{"formula": "In2N4SnZn", "sg": "#82", "case": "at the lattice parameters of ZnGa2SnN4", "xc": "MACE-MPA-0+D3(BJ) (machine-learned potential)", "lowest optical phonon frequency at Γ (imaginary shown as negative) [cm-1]": 89.43}
{"formula": "Y3Ru2Ga", "sg": "P4/mmm", "xc": "PBEsol", "lowest optical phonon frequency at Γ (imaginary shown as negative) [cm-1]": 70.72, "ab-plane electron-phonon resistivity at 300 K [μΩ·cm]": 10.54, "c-axis ρ_e-ph at 300 K [μΩ·cm]": 28.11, "electron-phonon coupling strength λ": 0.343, "electron mean free path at 300 K [nm]": 10.34}
{"formula": "rock-salt ScSe", "case": "(110) biaxial strain, ε = +1.5%", "xc": "HSE06", "lowest optical phonon frequency at Γ (imaginary shown as negative) [cm-1]": 222.7}
{"formula": "MgZn4SeTe4", "sg": "Imm2", "case": "+2.4% uniaxial strain along [001], other dimensions held", "xc": "PBEsol", "lowest optical phonon frequency at Γ (imaginary shown as negative) [cm-1]": 36.43}
{"formula": "PbSc2", "sg": "#194", "xc": "HSE06", "lowest optical phonon frequency at Γ (imaginary shown as negative) [cm-1]": -39.26}
{"formula": "As3Ga2In4P3", "sg": "#156", "case": "at 4 gigapascals", "xc": "PET-OMat-S (machine-learned potential)", "lowest optical phonon frequency at Γ (imaginary shown as negative) [cm-1]": 28.12}
{"formula": "PtS2Se2Sn", "sg": "#6", "case": "at 6 gigapascals", "xc": "rVV10", "lowest optical phonon frequency at Γ (imaginary shown as negative) [cm-1]": 93.48}
{"formula": "CuAl2-type NiTa2", "case": "(001) biaxial strain, ε = -3%", "xc": "r²SCAN", "lowest optical phonon frequency at Γ (imaginary shown as negative) [cm-1]": 78.53}
{"formula": "AuZn5", "sg": "#189", "case": "(0001) biaxial strain, ε = -1.5%", "xc": "r²SCAN", "lowest optical phonon frequency at Γ (imaginary shown as negative) [cm-1]": 79.39}
{"formula": "In4NPSb2", "sg": "#160", "xc": "PBEsol", "lowest optical phonon frequency at Γ (imaginary shown as negative) [cm-1]": 24.50}
{"formula": "BN", "sg": "#216", "case": "under uniaxial strain of +1.2% in the [001] direction", "xc": "PBEsol", "lowest optical phonon frequency at Γ (imaginary shown as negative) [cm-1]": 1036}
{"formula": "Cu2GaTi", "sg": "#216", "xc": "SevenNet-0 (machine-learned potential)", "lowest optical phonon frequency at Γ (imaginary shown as negative) [cm-1]": 106.7}
{"formula": "HfIr2Zn", "sg": "#123", "xc": "PBEsol", "lowest optical phonon frequency at Γ (imaginary shown as negative) [cm-1]": 121.6, "ab-plane electron-phonon resistivity at 300 K [μΩ·cm]": 11.04, "c-axis ρ_e-ph at 300 K [μΩ·cm]": 7.162, "electron-phonon coupling strength λ": 0.111, "electron mean free path at 300 K [nm]": 28.38}
{"formula": "CuHf5", "sg": "#123", "xc": "r²SCAN", "lowest optical phonon frequency at Γ (imaginary shown as negative) [cm-1]": 50.59}
{"formula": "Ag2MgSnTe4", "sg": "#82", "xc": "LDA", "lowest optical phonon frequency at Γ (imaginary shown as negative) [cm-1]": 24.97}
{"formula": "CCdN2", "sg": "#166", "case": "under uniaxial strain of +1.5% in the [1-100] direction", "xc": "PBEsol", "lowest optical phonon frequency at Γ (imaginary shown as negative) [cm-1]": 183.8, "lattice thermal conductivity perpendicular to the c axis at 300 K [W m-1 K-1]": 5.225}
{"formula": "ordered Ga0.5Al0.5As", "sg": "#12", "xc": "PBEsol", "lowest optical phonon frequency at Γ (imaginary shown as negative) [cm-1]": 50.19, "lattice thermal conductivity (κ_xx + κ_yy + κ_zz)/3 at 300 K [W m-1 K-1]": 22.86, "average lattice thermal conductivity of the isotopically pure crystal at 300 K [W m-1 K-1]": 23.12, "measured": "Ga0.5Al0.5As (alloy, F-43m): thermal conductivity = 11 W/(m K) (alloy)"}
{"formula": "Ir3Ru3W2", "sg": "#187", "xc": "PBEsol", "lowest optical phonon frequency at Γ (imaginary shown as negative) [cm-1]": 113.8, "ab-plane electron-phonon resistivity at 300 K [μΩ·cm]": 10.96, "c-axis ρ_e-ph at 300 K [μΩ·cm]": 10.63, "electron-phonon coupling strength λ": 0.234, "electron mean free path at 300 K [nm]": 13.78}
{"formula": "SnSb4Se7", "sg": "P-3m1", "xc": "rVV10", "lowest optical phonon frequency at Γ (imaginary shown as negative) [cm-1]": 18.33}
{"formula": "CaCoPH", "sg": "R-3m", "xc": "r²SCAN", "lowest optical phonon frequency at Γ (imaginary shown as negative) [cm-1]": 99.32}
{"formula": "Fr2TlInCl6", "sg": "Fm-3m", "xc": "PBEsol+D3(BJ)-ATM+SOC", "lowest optical phonon frequency at Γ (imaginary shown as negative) [cm-1]": -29.23}
{"formula": "hexagonal diamond Si", "sg": "P63/mmc", "xc": "r²SCAN", "lowest optical phonon frequency at Γ (imaginary shown as negative) [cm-1]": 109.0}
{"formula": "Al2Ru3W", "sg": "#123", "case": "+2% biaxial (100) strain at constant perpendicular cell length", "xc": "PBEsol", "lowest optical phonon frequency at Γ (imaginary shown as negative) [cm-1]": 100.6}
{"formula": "I4InNaRb2", "sg": "#10", "case": "(100) biaxial strain, ε = -1.5%", "xc": "PBEsol", "lowest optical phonon frequency at Γ (imaginary shown as negative) [cm-1]": 22.80, "average high-frequency dielectric constant": 3.804, "polarization-averaged long-wavelength refractive index": 1.950}